DFT results

crystal; symmetry; system; theory; remark; result
m-HfO2; -; calcium dopant on a hafnium site neighboring a tin dopant on a hafnium site; r2SCAN; some electrons of Ca_Hf–Sn_Hf(-4) may be the host's own; binding energy of the complex for Ca_Hf^-2 + Sn_Hf^-2 → (Ca_Hf-Sn_Hf)^-4 (energy released on pairing) -0.64 eV
MnCu7; Fm-3m; dilute S solute; r2SCAN; "it replaces Mn; with a chemical potential of -0.18 eV for the replaced atom"; solution enthalpy referenced to the pure solute element 0.03 eV
Cu9 H2 O20 P4(01-1) surface; P-1; outermost layer O, subsurface Cu; r2SCAN; -; "energy of filled surface states above the top of the valence band 0.10 eV; onset of empty surface states below the bulk CB edge 0.65 eV; direction-averaged surface stress (tensile positive) 1.1 N/m"
As1 In1 S3; Pnma; interstitial hydrogen atom; r²SCAN+rVV10 with HSE06 band edges; further charges may be stable; "transition level ε(+1/-1) measured from the VBM 1.54 eV; transition level ε(+1/-1) measured down from the CBM 0.12 eV"